Calculated properties

When orthorhombic ordered Cd₀.₇₅Hg₀.₂₅Se₀.₇₅S₀.₂₅ in Amm2 is calculated with GGA-PBEsol, the Voigt–Reuss–Hill shear modulus is 15.22 GPa, the Young's modulus (Voigt–Reuss–Hill average) is 41.74 GPa, the maximum phonon frequency at Γ (simulation cell) is 259.2 cm⁻¹, the E_mix (ref. Cd₃HgS₄ and Cd₃HgSe₄, both Amm2) is 8.999 meV per atom, the Hill-averaged Poisson ratio is 0.371 and the polycrystalline longitudinal sound velocity is 3.495 km s⁻¹.